At the RPBE//rev-vdW-DF2 level, RhCp(CO)2 adsorbed on Rh(111) (remark: the same calculation in rev-vdW-DF2 missed its lab check) shows an adsorption energy ΔE_ads (exothermic negative) of -1.42 eV and a formation energy relative to Rh(s), CH4(g), H2O(g) and H2(g) of 9.17 eV.

According to RPA@PBEsol//r2SCAN+rVV10, NH3 adsorbate on monoclinic HfO2(001) bearing 7.6 bridging F per nm² from fluorination (coverage 0.95 per nm², intact) (remark: not checked against measurements; one of several forms of this termination; the surface is metastable, as it has a lower form) has an adsorbate binding energy Eb (more negative = stronger binding) of -1.49 eV.

At the r2SCAN+rVV10//rev-vdW-DF2 level, MoF3 on the (111) surface of molybdenum (remark: the same calculation in rev-vdW-DF2 missed its lab check) shows an adsorption energy ΔE_ads (exothermic negative) of -6.30 eV and a reaction energy of formation from solid molybdenum, gaseous HF and gaseous H2 of -5.16 eV.

According to r2SCAN+rVV10, H2O adsorbed on bare TiC(100) (coverage 0.82 per nm², intact) (remark: this method missed its lab check) has an adsorbate binding energy Eb (more negative = stronger binding) of -0.71 eV.

According to RPA@PBEsol//r2SCAN+rVV10, Hf(NMe2)4 adsorbed on bare TiN(100) (coverage 0.86 per nm², intact) (remark: not checked against measurements) has an adsorbate binding energy Eb (more negative = stronger binding) of -2.56 eV.

According to RPBE-D3//r2SCAN+rVV10, Ti(NMe2)4 adsorbed on Si(100)-(2×1), with one Cl on each dimer atom (coverage 0.85 per nm², intact) (remark: not checked against measurements; the gap nearly closes, so it's sensitive to the cell and method) has an adsorbate binding energy Eb (more negative = stronger binding) of -0.54 eV.

According to rev-vdW-DF2, O3 adsorbed on Ir(111) precovered with 1.9 acac per nm² (1.61 nm² cell, acac: acetylacetonate) (remark: this method missed its lab check on clean surfaces; an adsorbed state may be short-lived; it may split as it lands) has an adsorption energy ΔE_ads (exothermic negative) of -2.86 eV.

According to optB88-vdW//rev-vdW-DF2, TiCl3 on the γ-TiAl(110) surface terminated by Al (remark: the same calculation in rev-vdW-DF2 missed its lab check) has an adsorption energy ΔE_ads (exothermic negative) of -2.75 eV and a reaction energy of formation from solid titanium, gaseous HCl and gaseous H2 of -5.67 eV.

According to r2SCAN+rVV10//rev-vdW-DF2, NHNH adsorbed on the N termination of epsilon-TaN(10-11) (remark: the same calculation in rev-vdW-DF2 missed its lab check) has an adsorption energy ΔE_ads (exothermic negative) of -4.93 eV and a reaction energy of formation from gaseous NH3 and gaseous H2 of -1.35 eV.

According to rev-vdW-DF2, cyclo[CH2CH2CH2CHCH] adsorbed on Mo/Si-terminated tetragonal MoSi2(110) (remark: this method missed its lab check) has an adsorption energy ΔE_ads (exothermic negative) of -1.19 eV and a reaction energy of formation from gaseous CH4 and gaseous H2 of 3.62 eV.

According to RPBE-D3//r2SCAN+rVV10, SiH4 adsorbed on Si-CH3-terminated a-SiO2 (4.1 Si-CH3 nm⁻²) (coverage 0.69 per nm², intact) (remark: not checked against measurements; one small patch, and a learned potential made the glass) has an adsorbate binding energy Eb (more negative = stronger binding) of -0.31 eV.

At the ωB97M-V//r2SCAN+rVV10 level, Cl2 on freestanding 1L-MoS2 (coverage 0.72 per nm², intact) (remark: not checked against measurements) shows an adsorbate binding energy Eb (more negative = stronger binding) of -0.15 eV.

According to RPBE//rev-vdW-DF2, CH3CH(CH3)CH3 adsorbed on Ru/Si-terminated CsCl-type RuSi(110) (remark: the same calculation in rev-vdW-DF2 missed its lab check) has an adsorption energy ΔE_ads (exothermic negative) of 0.24 eV and a reaction energy of formation from gaseous CH4 and gaseous H2 of 2.61 eV.

According to RPA+rSE@PBEsol//r2SCAN+rVV10, AlMe2Cl adsorbed on β-Si3N4(10-10) with 4.5 NH2 and 4.5 NH per nm² (coverage 0.76 per nm², intact) (remark: not checked against measurements; counts from the monomer, though the vapour can be largely dimers) has an adsorbate binding energy Eb (more negative = stronger binding) of -1.88 eV.

At the optB88-vdW//rev-vdW-DF2 level, HI on the Co/Si-terminated (100) surface of CoSi (remark: the same calculation in rev-vdW-DF2 missed its lab check) shows an adsorption energy ΔE_ads (exothermic negative) of -0.77 eV.

At the r2SCAN+rVV10 level, NH3 on an initially clean (110) surface of InAs (coverage 0.64 per nm², intact) (remark: this method missed its lab check) shows an adsorbate binding energy Eb (more negative = stronger binding) of -1.17 eV.